First-principles data

With ωB97M-V//ωB97X-D3(BJ), we obtain for the gas-phase dissociation SiCl3(OPh)⁺ → SiCl3⁺ + OPh (remark: not checked against measurements) a dissociation energy at 0 K of 3.48 eV.
Calculations on the gas-phase reaction Si(OMe)3(hfac) → Si(OMe)3 + hfac (hfac: hexafluoroacetylacetonato) with a collision-limit estimate on ωB97M-V//PBE0-D3(BJ) (remark: not checked against measurements) yield a log10 of an upper bound on the high-pressure rate constant in s⁻¹ (200 °C) of -31.0, a log10 of an upper bound on the high-pressure rate constant in s⁻¹ (300 °C) of -21.9 and a log10 of an upper bound on the high-pressure rate constant in s⁻¹ (400 °C) of -15.5.
Calculations on trivalent Si center back-bonded to two N atoms and one O atom near the Si(001)/Si2N2O interface (3.4 Å into the amorphous Si2N2O from interface 2, total charge 0, reaction: Si-H + NH3 → Si-NH2 + H2) with r²SCAN+rVV10 + transition-state theory with a kT/h prefactor (remark: one path at one site in one model; the bonds that change differ from those named; not checked against measurements) yield a log10 of the zero-point-corrected forward rate per second (at 125 °C) of -14.1, a log10 of the zero-point-corrected forward rate per second (at 400 °C) of -2.8, a log10 of the zero-point-corrected reverse rate per second (at 125 °C) of 1.3 and a log10 of the zero-point-corrected reverse rate per second (at 400 °C) of 6.3.
With DFT-r2SCAN, we obtain for the N atom at the Mo/Ta coincidence interface with Mo(110) ∥ bcc Ta(110) (solute coverage 1 atom per 0.63 nm², 9:8 coincidence cell, 19.5° rotation, Ta strained 1.1% and 1.1%) (remark: this method missed its lab check; an idealized interface, with no sites tried inside the Ta; an atom of the conductor has entered the other material) a Rice-Wang change in the work of separation per solute atom (negative if embrittling) (solute on the Ta fracture surface) of -1.74 eV and a change in the work of separation per area (solute on the Ta fracture surface) of -0.44 J/m².
Calculations on gaseous CuH(vtms) (name: hydrido(vinyltrimethylsilane)copper) with B2GP-PLYP-D3(BJ)//ωB97X-D3(BJ) (remark: not checked against measurements) yield an adiabatic ionization energy (the cation is rearranged) of 7.62 eV, an adiabatic electron affinity of 0.39 eV and an anion vertical detachment energy of 0.65 eV.
With DD-PBE0, we obtain for interstitial hydrogen in amorphous Ga2O3 (N = 180 atoms, sample 4, E_F − E_CBM = 0, with respect to ½H2) (remark: a learned potential made the glass; not checked against measurements; includes a lasting rearrangement of the glass) a formation energy at the most stable site (charge -1, as a hydroxyl beside two trapped electrons) of -0.73 eV.
With CCSD(T)//ωB97X-D3(BJ), we obtain for the gas-phase dissociative electron attachment e⁻ + SnFBr3 → SnBr3 + F⁻ (remark: not checked against measurements) a thermochemical threshold energy at 0 K of 1.29 eV.
Calculations on gaseous Rh(cod)(C5H5) (from the crystal with space group P21/c, 4 formula units per primitive cell, hypothetical packing copied from the Co analogue) with rev-vdW-DF2 yield a dipole moment of 0.08 D and a mean Rh-C bond length of 2.199 Å.
With DFT-r2SCAN, we obtain for an As dangling bond with one As, one Ga and one In back-bond near the Al2O3/As-terminated In0.5Ga0.5As(001) interface (0.9 Å into the In0.5Ga0.5As from interface 1, the upper As-terminated (001) face of In0.5Ga0.5As against Al2O3, Fermi level at the VBM of In0.5Ga0.5As, against H2 molecules) (remark: one site in one model; the carrier is trapped on other atoms nearby; not checked against measurements) a formation energy from the H-passivated site (charge 0) of 0.52 eV.
Calculations on B–hfac bond cleavage on Cu(111) (BOC(CF3)(CHC(CF3)(O))* → hfac* + B*) (hfac: hexafluoroacetylacetonate) with r²SCAN+rVV10//rev-vdW-DF2 (remark: the same calculation in rev-vdW-DF2 missed its lab check) yield an activation barrier from the adsorbed reactant of 1.79 eV.
With DFT (LDA), we obtain for a 3-layer MoSe2 nanosheet with AbA CaC AbA interlayer registry (bottom-up stacking notation, uppercase anions, clamped-ion calculation in an external out-of-plane field D/ε0 (up is positive)) (remark: not checked against measurements) an out-of-plane electronic polarizability per area over ε0 (slope of the potential step against the field) of 16.93 Å.
Calculations on the CH2C(O)CHCHCH/Mo(110) adsorption system with RPBE//rev-vdW-DF2 (remark: the same calculation in rev-vdW-DF2 missed its lab check) yield a formation energy (against CH4(g), H2O(g) and H2(g)) of 4.95 eV.
Calculations on a P(Si)-S(O) pair in α-quartz SiO2 (charge +1, C1 symmetry, atom: the defect's P, with 3 O and 1 S as neighbours) with RPBE at r²SCAN's lattice yield a single-atom (Einstein) wavenumber (stiffest axis, with all other atoms held) of 721 cm-1.
With transition-state theory on r²SCAN+rVV10, we obtain for trimethylaluminium adsorbed on a full inhibitor layer of aniline (bound by aniline + OH* → C6H6N* + H2O; 4.5 per nm²), less one molecule per cell, on a-Al2O3 (7.2 OH/nm²) (1.11 nm² surface unit cell, gas-phase pressure of 10 Pa) (remark: not checked against measurements; one patch of a glass that a learned potential made; the slab has a lower form; with estimated vibrations) a log10 of the equilibrium fractional coverage by the intact molecule, ignoring reactions (250 °C) of -2.8.
With rev-vdW-DF2, we obtain for the reaction RuO3* → RuO2* + O* on Ru(0001) precovered with 5.9 I per nm² (1.02 nm² cell) (remark: this method missed its lab check on clean surfaces' barriers; the saddle has no imaginary mode on a rigid slab) an activation barrier from the adsorbed reactant of 0.10 eV, a reverse activation barrier from the separately adsorbed products of 1.23 eV and an energy of the transition state less that on the clean surface, both relative to the gas of 1.78 eV.
Calculations on a F(O)-V(Hf) pair in hafnon (HfSiO4) (lowest-energy configuration for each charge state) with DFT-HSE06 (remark: not checked against measurements) yield a lowest principal value of the elastic dipole (positive if it expands the crystal) (charge -3, Fermi level at the valence band top) of 11.3 eV, a middle principal value of the elastic dipole (positive if it expands the crystal) (charge -3, Fermi level at the valence band top) of 13.6 eV and a highest principal value of the elastic dipole (positive if it expands the crystal) (charge -3, Fermi level at the valence band top) of 22.8 eV.
Calculations on a C atom (bonded to 3 H and Al, and to Hf of the surface) of intact adsorbed AlMe3 on a-HfO2 (6.7 OH/nm²) (surface coverage 0.84 nm⁻²) with r²SCAN on r²SCAN+rVV10 geometries (remark: one small patch, and a learned potential made the glass; a bond of the surface opens) yield a Bader charge of C (ground state) of -0.73 e, a Bader charge of C (with the core hole, counting its charge) of -1.37 e and an adsorbate's gain of Bader electrons with the core hole (which overstates the charge transfer) of 0.14.
Calculations on C on O's site in rutile GeO2 (P42/mnm) (neutral, 1e20 defects/cm³) with r²SCAN + T-matrix and Boltzmann transport (remark: this method missed its lab check; the change in the bonds probably reaches beyond the atoms calculated) yield a lattice thermal conductivity at 300 K (perpendicular to c) of 38.6 W/(m K) and a lattice thermal conductivity at 300 K (along c) of 61.8 W/(m K).
Calculations on the fcc Rh(111)/B/fcc Rh(111) junction with 3.6 B atoms per nm² (written bottom/top, close-packed rows ∥, the two leads aligned with each other) with DFT-r2SCAN (remark: an idealized interface) yield a net Bader charge per area of the B of 1.1 e/nm².
With transition-state theory on rev-vdW-DF2//r²SCAN+rVV10, we obtain for (cyclopentadienyl)tris(dimethylamido)hafnium adsorbed on a full inhibitor layer of trimethylamine (bound by NMe3 → C3H8N* + ½ H2; 3.4 per nm²), less one molecule per cell, on bare W(110) surface (1.48 nm² surface unit cell, gas-phase pressure of 10 Pa) (remark: not checked against measurements; with estimated vibrations) a log10 of the equilibrium fractional coverage by the intact molecule, ignoring reactions (250 °C) of -7.2.
With rev-vdW-DF2//r²SCAN+rVV10, we obtain for the etch step (*N)2(*NH)Si(SH) + H2O(g) → (*N)2Si(OH)(SH)···*NH2 (H2O adding across the Si-N back bond (to *NH)) on β-Si3N4(0001) (NH2: 6.0 nm⁻², NH: 6.0 nm⁻²) (cell area 1.50 nm²) (remark: r2SCAN+rVV10 missed its lab check on barriers) an activation barrier (from the adsorbed state) of 1.75 eV, a transition-state energy (relative to the separated reactants) of 1.36 eV and a reverse barrier of 0.65 eV.
Calculations on the aqueous species Ag(NH3)3⁺ (T-shaped, singlet) with ωB97M-V/SMD//B3LYP-D4 with 12 explicit outer waters yield a total intrinsic atomic orbital charge on the outer waters of 0.15 e.
Calculations on the gas-phase ion-pair formation e⁻ + SiBr(NMe2)3 → Si(NMe2)3⁺ + Br⁻ + e⁻ with B2GP-PLYP-D3(BJ)//ωB97X-D3(BJ) (remark: not checked against measurements) yield a thermochemical threshold energy at 0 K of 5.93 eV.
Calculations on a N(i)-N(i) pair in diamond cubic Si (Fd-3m, #227) (charge 0, atom: N with 3 Si at 1.73 to 1.76 Å, part of the defect) with PBEsol ΔSCF on r²SCAN geometries (remark: such values missed their lab check; one k-point can split like atoms by about 0.3 eV) yield a core-level N 1s binding-energy shift (relative to N on Si's site at charge -1) of -0.09 eV.